First-principles data

crystal & symmetry & system & method & result \\
\hline
tantalum metal (Ta) & Im-3m & isolated [100] wire in vacuum, 0.79 nm in diameter,, 9 atoms in one repeat length & r2SCAN & fraction of bulk bonds broken in the ideal cut (bond cutoff 3.44 Å) 35 %; undercoordinated atom fraction (as cut, before relaxation) 89 % \\
copper dialuminide (CuAl2) & I4/mcm & isolated [110] wire in vacuum, 0.95 nm in diameter,, 42 atoms/cell, cell formula Al28Cu14 & r2SCAN & fraction of bulk bonds broken in the ideal cut (bond cutoff 3.06 Å) 24 %; undercoordinated atom fraction (as cut, before relaxation) 76 % \\
cobalt monosilicide (CoSi) & P2_13 & isolated [111] wire in vacuum, 0.75 nm in diameter,, 32 atoms/cell, cell formula Co16Si16 & r2SCAN & fraction of bulk bonds broken in the ideal cut (bond cutoff 2.75 Å) 32 %; undercoordinated atom fraction (as cut, before relaxation) 88 % \\
tantalum monoarsenide (TaAs) & I4_1md & isolated [100] wire in vacuum, 1.24 nm in diameter,, 24 atoms/cell, cell formula Ta12As12 & r2SCAN & fraction of bulk bonds broken in the ideal cut (bond cutoff 3.13 Å) 18 %; undercoordinated atom fraction (as cut, before relaxation) 50 % \\
platinum (Pt) & Fm-3m & isolated [100] wire in vacuum, 1.25 nm in diameter,, 32 atoms in one repeat length & PBEsol & fraction of bulk bonds broken in the ideal cut (bond cutoff 3.32 Å) 22 %; undercoordinated atom fraction (as cut, before relaxation) 62 % \\
wolfram (W) & Im-3m & isolated [111] wire in vacuum, 0.47 nm in diameter,, 3 atoms in one repeat length & r2SCAN & fraction of bulk bonds broken in the ideal cut (bond cutoff 3.3 Å) 57 %; undercoordinated atom fraction (as cut, before relaxation) 100 % \\
tungsten silicide (WSi2) & I4/mmm & isolated [100] wire in vacuum, 0.57 nm in diameter,, 6 atoms/cell, cell formula W2Si4 & r2SCAN & fraction of bulk bonds broken in the ideal cut (bond cutoff 3.13 Å) 47 %; undercoordinated atom fraction (as cut, before relaxation) 100 % \\
elemental silver (Ag) & Fm-3m & isolated [100] wire in vacuum, 1.06 nm in diameter,, 21 atoms in one repeat length & r2SCAN & fraction of bulk bonds broken in the ideal cut (bond cutoff 3.48 Å) 27 %; undercoordinated atom fraction (as cut, before relaxation) 76 % \\
ruthenium metal (Ru) & P6_3/mmc & isolated [2-1-10] wire in vacuum, 0.8 nm in diameter,, 10 atoms in one repeat length & r2SCAN & fraction of bulk bonds broken in the ideal cut (bond cutoff 3.17 Å) 30 %; undercoordinated atom fraction (as cut, before relaxation) 80 % \\
zirconium mononitride (ZrN) & Fm-3m & isolated [100] wire in vacuum, 0.63 nm in diameter,, 12 atoms/cell, cell formula Zr6N6 & r2SCAN & fraction of bulk bonds broken in the ideal cut (bond cutoff 2.75 Å) 28 %; undercoordinated atom fraction (as cut, before relaxation) 100 % \\
WC & P-6m2 & free-standing 1.09 nm diameter [2-1-10] nanowire, 26 atoms per repeat, as W13C13 & r2SCAN & fraction of bulk bonds broken in the ideal cut (bond cutoff 2.64 Å) 19 %; undercoordinated atom fraction (as cut, before relaxation) 54 % \\
Nb & Im-3m & free-standing 1.06 nm diameter [100] nanowire, 16 atoms per repeat & r2SCAN & fraction of bulk bonds broken in the ideal cut (bond cutoff 3.45 Å) 27 %; undercoordinated atom fraction (as cut, before relaxation) 75 % \\